Ni2In-type dicobalt germanide; GGA-PBEsol; mean atomic volume: 11 Å^3/atom
Co<sub>3</sub>NiSi<sub>8</sub> in Pmmm, uniaxial [100] strain of +1.5%; GGA-PBE; distance from Ni to its farthest first-shell neighbor: 2.356 angstrom; average strain perpendicular to the loading direction: -0.468 %